{"compound": "CuMn2InTe4", "space_group": "I-42m, tetragonal", "method": "PBEsol+DMFT", "largest long-lived d-shell local moment in the paramagnetic state [Bohr magnetons]": 4.811, "maximum short-time (τ = 0) d-shell moment [Bohr magnetons]": 4.832}
{"compound": "ε-Ag3Sn", "space_group": "Pmmn", "expt.": "formation enthalpy -16.8 kJ/mol (298 K)", "method": "hybrid DFT (HSE06)", "enthalpy of formation [eV/atom]": -0.03}
{"compound": "Nb2Ni3RhAl6", "space_group": "I4mm, tetragonal", "system": "at 5 GPa", "method": "DFT (r2SCAN)", "unit cell dimension a [Å]": 4.054, "unit-cell edge length c [Å]": 19.36, "volumetric mass density [g/cm³]": 6.540, "mean nearest-neighbour (NN) spacing [Å]": 2.528, "shortest Ni–neighbor distance in the first coordination shell [Å]": 2.448, "d_max from Ni to its first coordination shell [Å]": 2.512}
{"compound": "CoPt8", "space_group": "I4/mmm, tetragonal", "system": "+1.5% biaxial strain in the (001) plane", "method": "HSE03", "density of states N(E) averaged over approximately E_F ± 0.2 eV [states/eV per atom]": 0.665, "spin polarisation in the vicinity of the Fermi level [%]": -4.75, "max. atomic spin moment m_s [Bohr magnetons]": 2.530, "strain energy E_s [meV atom⁻¹]": 4.642, "average of the two in-plane principal stresses (tension taken as positive) [GPa]": 3.339}